First-principles data

Within vdW-DF-cx, MgZnSSe (P3m1) is found to have a volume of 23.4 Å³ per atom.